Crystal	Symmetry	Case	Functional	Remark	Result
monoclinic zirconia	-	As substituting for Zr, net magnetization 1 μB (q = 0), 0 μB (q = -1)	DD-r2SCAN	one charge is never the lowest (negative U)	mass-weighted displacement ΔQ between the charge states (0/-1) 2.54 amu^½ Å; largest displacement of an atom between the charge states (0/-1) 0.34 Å
a-Ga-Zn-O (cation ratio Ga:Zn = 2:1)	-	O atom (bonded to 2 Ga and 2 Zn; 3.33 Å from the defect) at interstitial H (charge -1; as a hydroxyl; nearest metals Zn at 2.4 Å, Ga at 2.4 Å, Ga at 2.4 Å, Zn at 2.5 Å and Ga at 2.6 Å)	LAK on r2SCAN geometries	such values missed their lab check; a learned potential made the glass; metals trap two of the electrons; includes a lasting rearrangement of the glass	quadrupole coupling C_Q of ¹⁷O 2.27 MHz
Rh(C2H4)2(acac) adsorbed on Rh(111) precovered with 15.9 Zn per nm²	-	1.57 nm² cell, acac: acetylacetonate	r2SCAN+rVV10//rev-vdW-DF2	the same calculation in rev-vdW-DF2 missed its lab check on clean surfaces; the slab's lower magnetic state isn't used	adsorption energy (negative if bound) -1.00 eV
dititanium nitride (Ti2N)	P42/mnm	migration of the Ar interstitial	r2SCAN+rVV10 on rescaled r2SCAN geometries	not checked against measurements; in at least one functional the barrier is too small to resolve	migration barrier for diffusion along [001] (without zero-point energy) 0.03 eV; migration barrier for diffusion along [001] (with zero-point energy from r2SCAN) 0.03 eV
tetragonal tin monoxide	-	Si at an interstitial site	DD-RSH-CAM	a lower state may be missing; this method missed its lab check	highest stable charge 2 e; lowest stable charge 0.00 e
gaseous Sn(NEtMe)3	-	name: tris(ethylmethylamido)tin	G0W0@ωB97X-D3(BJ)//ωB97X-D3(BJ)	not checked against measurements	binding energy of occupied level 1 (counted from the highest, with levels of like energy grouped) 6.8 eV; binding energy of occupied level 2 (counted from the highest, with levels of like energy grouped) 7.7 eV; binding energy of occupied level 3 (counted from the highest, with levels of like energy grouped) 8.2 eV; binding energy of occupied level 4 (counted from the highest, with levels of like energy grouped) 8.5 eV; binding energy of occupied level 5 (counted from the highest, with levels of like energy grouped) 9.2 eV; binding energy of occupied level 6 (counted from the highest, with levels of like energy grouped) 10.7 eV
a shorted capacitor of tetragonal (P4mm) PbTiO3 (001) between Au(001) electrodes	-	17 cation planes thick, ending in TiO2, fcc Au strained to fit the film, abrupt single-domain model	r2SCAN+rVV10	not checked against measurements; the electrode is strained by up to 5.7%; a band edge is near the Fermi level in r2SCAN+rVV10, so carriers may spill into the film	out-of-plane zero-field polarization of the structure in the film's middle 75.6 μC/cm²
a-In-Ga-O (cation ratio In:Ga = 2:1)	-	O atom (bonded to 1 In and 2 Ga; 3.01 Å from the defect) at an O vacancy holding one H (charge -1; as H on metal; the missing O was bonded to 3 In and 1 Ga; nearest metals In at 1.9 Å, Ga at 2.1 Å, In at 2.1 Å, In at 2.6 Å and In at 3.3 Å)	HSE06 on r2SCAN geometries	such values missed their lab check; a learned potential made the glass; the structure isn't a minimum in HSE06; it may ionize in a larger cell; metals trap two of the electrons, and in HSE06 such forms are almost never as stable as charge +1	quadrupole coupling C_Q of ¹⁷O 6.43 MHz
1L MgBr2 on 1L HfSe2 in parallel orientation with AbC BcA registry	-	site order bottom to top, uppercase = anion, coherently strained layers	optB86b-vdW	not checked against measurements	valence band maximum relative to the vacuum above -5.628 eV; conduction band minimum relative to the vacuum above -5.027 eV
an O vacancy near the interface of nitrided SiO2 on the polar faces of 4H-SiC	-	2.3 Å into the amorphous SiO2 from interface 1, the Si face, (0001), of 4H-SiC against nitrided SiO2, total charge 0, reaction: among the atoms of Si-Si + HF, a step that breaks Si-Si and F-H and forms Si-H, Si-H and Si-F	RPBE	one path at one site in one model; a more direct path may be much lower; not checked against measurements	forward barrier 1.68 eV; reverse barrier 1.19 eV
low-density non-crystalline InGaZnO4 (mass density 4.75 g/cm³)	-	Zn atom (neighbours O at 1.94, 1.94 and 2.03 Å; H at 1.62 Å; nearest metal Ga at 2.84 Å; 1.62 Å from the defect) at an O vacancy holding one H (charge -1; as H on metal; the missing O was bonded to 3 In; nearest metals In at 1.7 Å, In at 1.7 Å, In at 2.2 Å, Zn at 3.1 Å and Zn at 3.3 Å)	LAK ΔSCF on r2SCAN geometries	not checked against measurements; a learned potential made the glass; it may ionize in a larger cell; metals trap two of the electrons, and in HSE06 such forms are almost never as stable as charge +1; without the cell's charged background, about 0.2 eV higher per unit of positive charge	core-level Zn 2p binding-energy shift (relative to its element's mean in the defect-free film) -0.02 eV
Ge vacancy near the interface of coherently strained Si0.5Ge0.5 on a Si(001) substrate	-	d = 2.1 Å from interface 1 into Si0.5Ge0.5, NN: 4 Si	r²SCAN	one site in one model; shallow levels aren't counted; a nearby site is lower; a lower state of another sort isn't counted	stable charge with the Fermi level at the VBM of Si0.5Ge0.5 0.00 e; stable charge with the Fermi level at the CBM of Si0.5Ge0.5 -2 e
a single Ge adatom on Ir(100)	-	-	transition-state theory on r2SCAN+rVV10	this method missed its lab check on barriers	rate per path of hopping in the easiest direction (25 °C) 0.00061 s⁻¹; rate per path of hopping in the easiest direction (100 °C) 0.93 s⁻¹; rate per path of hopping in the easiest direction (250 °C) 3900 s⁻¹; rate per path of hopping in the easiest direction (400 °C) 400000 s⁻¹
R3m-phase InGaZnO4 doped on the Ga site at P/(P + Ga) = 11.1 at.% (1.4×10²¹ P atoms/cm³)	-	Ga/Zn layer-ordered crystal, periodic neutral dopants on Cs sites, pristine r2SCAN cell, no SOC	TASK on r2SCAN geometries	not checked against measurements; another form is close in energy, and other methods may prefer it	dopant scattering potential for electrons (rms matrix element times cell volume, between states 0.73 Å⁻¹ apart and 1.51 eV from the band edge) 11 eV Å³
zircon-type ZrSiO4	-	F substituting for O paired with a missing Si atom, charge 0, spin 1/2, about Cs symmetry, nucleus: Si with 4 O at 1.62 to 1.63 Å, 3.38 Å from the atom with the most spin	HSE06	the isotropic part lacks core polarization	isotropic ²⁹Si hyperfine coupling a 0.19 MHz; axial ²⁹Si hyperfine coupling b (A∥ = a + 2b) -0.38 MHz
aqueous cleavage of the Ti-N bond of Ti(OOH)(OH)2-NHTi(OH)3 (a cluster model of titanium nitride in peroxide) by HCl	-	3 additional explicit water molecules, 1 M preassociated etchant, incoming ligand binds to the metal first	PBE0-D3(BJ)/SMD//B3LYP-D4	this method missed its lab check; rough, as its top isn't a saddle; the metal has fewer neighbors than in many solids, so may react far more easily than its film; the metal may hold too few waters; ωB97M-V's barriers on metals are below measured ones; forms with a further bridge, which can be much lower, were left out	Gibbs energy barrier at 25 °C (largest rise from the reactants or any minimum reached first) 61.8 kJ/mol; log10 of the Eyring rate per bond in s⁻¹ (25 °C, 1 mol/L of preassociated etchant) 2.0
α-alumina	-	C substituting for Al paired with Cl substituting for O, charge 0, atom: Cl with 1 C at 2.01 Å and 3 Al at 2.18 to 2.37 Å, part of the defect	HSE06 ΔSCF on r2SCAN geometries	such values missed their lab check, which had only other elements	core-level Cl 2p binding-energy shift (relative to Cl on O's site at charge +1) -0.97 eV
aqueous oxidation of an edge SiH(OH)-Si linkage in an H-terminated 10-atom Si cluster that represents the (100) surface, by peracetic acid in the presence of HF	-	stepwise oxidation by 1 molar preassociated etchant with 3 added explicit waters	ωB97M-V/SMD//B3LYP-D4	this method missed its lab check	gas-phase electronic part of the Gibbs energy barrier at 25 °C 35.8 kJ/mol; continuum solvation part of the Gibbs energy barrier at 25 °C -20.5 kJ/mol; zero-point part of the Gibbs energy barrier at 25 °C 0.7 kJ/mol; thermal enthalpy part of the Gibbs energy barrier at 25 °C 1.1 kJ/mol; entropic (-TΔS) part of the Gibbs energy barrier at 25 °C 55.4 kJ/mol
8-formula-unit CaTiO3 perovskite supercell with 1 Sr substituted for Ca and 1 Zr for Ti	-	one quasirandom arrangement, vanishing stress tensor, sp. gr. P1, pseudocubic directions labeled so that a ≤ b ≤ c	PBEsol	not checked against measurements	lattice constant a 3.834 Å; lattice constant b 3.846 Å; lattice constant c 3.853 Å; volume per formula unit 56.80 Å³
cleavage of hydrogen from surface-bound Ni(C2H5)Cl, with Ni(C2H4)Cl and H both staying adsorbed, on NiAl(100) terminated by aluminum	-	-	r2SCAN+rVV10//rev-vdW-DF2	the same calculation in rev-vdW-DF2 missed its lab check; the barrier may be too low, as DFT didn't follow the whole path	activation barrier from the adsorbed reactant 0.23 eV
beta-Si3N4	P63/m	interstitial Pt, neutral, 1e20 defects/cm³, averaged over directions	HSE06 (partly with r2SCAN force constants) + T-matrix and Boltzmann transport	the same calculation in r2SCAN missed its lab check; may not be converged in the phonon mesh; the change in the bonds probably reaches beyond the atoms calculated; this method makes the pure crystal's conductivity far too high	added thermal resistivity at 300 K 4.9 m K/kW
boron nitride (BN)	F-43m	N substituting for B at an undissociated screw dislocation, 1/2⟨110⟩ Burgers vector, ⟨110⟩ line direction, most stable core configuration found, defect spacing 10.2 Å along the line	r²SCAN	-	distance from N to its nearest atom (at the core, charge -1) 1.33 Å; Löwdin charge of N (at the core, charge -1) 0.08 e; Hirshfeld moment of N (at the core, charge -1) 0.39 μB; distance of its best site from the core's centre (charge -1) 0.6 Å; excess Voronoi volume of its best site in the clean core (charge -1) 11.2 %
ZB indium phosphide	-	Na substituting for In, net magnetization 1 μB (q = -1), 0 μB (q = -2)	DD-r2SCAN	from an extrapolated curve; such barriers missed their lab check, and real ones can be far lower	classical capture barrier from the configuration-coordinate curves (electron capture at charge -1) 0.33 eV; Marcus capture barrier (electron capture at charge -1) 0.38 eV; classical capture barrier from the configuration-coordinate curves (hole capture at charge -2) 0.13 eV; Marcus capture barrier (hole capture at charge -2) 0.08 eV
Mo(110) (clean)	-	band of the bend of CH bonded to two C and two Mo (mixed with the C-C stretch of CH bonded to two C and Mo; skeletal bend at CH bonded to two C and two Mo; the 2nd highest in wavenumber of 3 such; one mode per cell) at the reacting site after the step aniline → NHPh* + H* (aniline dissociates at a bond to H), simulation cell of 1.1 nm²	rev-vdW-DF2	not checked against measurements; the product may have lower forms	infrared intensity (per cell, field normal to the surface) 0.1 km/mol